DFT results

Compound, Symmetry, System, Functional, Remark, "Orbital MR (B ⊥ I, Bλ = 100 T nm, three-axis average) [%]", "Orbital MR (B ⊥ I, Bλ = 1000 T nm, three-axis average) [%]", Orbital LMR at B × MFP = 100 T nm (mean of three axes) [%], Orbital LMR at B × MFP = 1000 T nm (mean of three axes) [%]
Li2Sr3, P42/mnm, r2SCAN structure, r2SCAN + Boltzmann transport with a constant mean free path, not checked against measurements; the structure isn't fully relaxed, 9.3, 150, 5.7, 51
AlB2-type hafnium diboride, P6/mmm, r²SCAN geometry, LAK + Boltzmann transport with a constant mean free path, not checked against measurements, 1.7, 70, 1.4, 42
L12 ScPt3, -, r²SCAN geometry, PBEsol + Boltzmann transport with a constant mean free path, not checked against measurements, 0.88, 26, 0.53, 19
SrZn2Ge2, I4/mmm, r²SCAN geometry, r2SCAN+SOC + Boltzmann transport with a constant mean free path, not checked against measurements, 3.8, 93, 1.8, 23
AgMo6Se8, R-3, r2SCAN structure, r2SCAN+SOC + Boltzmann transport with a constant mean free path, not checked against measurements, 1.3, 47, 0.81, 23
BaCuP, P63/mmc, r²SCAN geometry, r2SCAN + Boltzmann transport with a constant mean free path, not checked against measurements, 1.4, 100, 0.048, 1.4
LaPdSn2, Cmcm, "r2SCAN structure, axes a < c < b", LAK + Boltzmann transport with a constant mean free path, not checked against measurements, 2.3, 56, 1.1, 20
Zr3Te, I-4, r²SCAN geometry, r2SCAN + Boltzmann transport with a constant mean free path, not checked against measurements, 3.2, 86, 1.4, 23
BaIrIn4, Pmma, "crystal structure from r²SCAN, cell edges b, c, a in order of increasing length", r2SCAN+SOC + Boltzmann transport with a constant mean free path, not checked against measurements, 2.6, 77, 0.41, 9.0
LaPd5, P6/mmm, r²SCAN geometry, PBEsol + Boltzmann transport with a constant mean free path, not checked against measurements, 3.9, 68, 1.9, 25
Ta5N6, P63/mcm, r²SCAN geometry, PBEsol + Boltzmann transport with a constant mean free path, not checked against measurements, 2.1, 36, 0.94, 15
LuAu3Al7, R-3c, r²SCAN geometry, r2SCAN+SOC + Boltzmann transport with a constant mean free path, not checked against measurements, 1.9, 51, 1.2, 28